Computed values

1. Hf(C₄H₃O₆)(H₂O)₅⁺ (aq), dodecahedral, singlet, ligand bound by 1 alcohol O and 2 carboxyl O, protonated at alcohol O; ligand, in any protonation state: L-tartrate: B3LYP-D4/C-PCM with 12 explicit outer waters mean d(Hf–O_alcohol) 2.099 Å, mean hafnium–carboxyl oxygen bond length 2.226 Å, average hafnium–water bond length 2.246 Å, H-bond count with outer waters (solute as donor) 10, number of hydrogen bonds accepted from outer-sphere water molecules 5